Computed values

* a-InGaZnO4, H atom (neighbours Zn at 1.71 Å (which has 3 O), Zn at 1.76 Å (3 O); nearest O at 2.82 and 2.90 Å) at an O vacancy holding one H (charge 0; as H on metal; the missing O was bonded to 1 Ga and 2 Zn; nearest metals Ga at 1.9 Å, Zn at 1.9 Å, Zn at 2.2 Å, Zn at 3.4 Å and Ga at 3.8 Å): HSE06 on r2SCAN geometries (remark: a learned potential made the glass; it may ionize in a larger cell; this form is never the stable one in HSE06) l = 0 component of the spin population in the atom's PAW augmentation sphere 0.023 electrons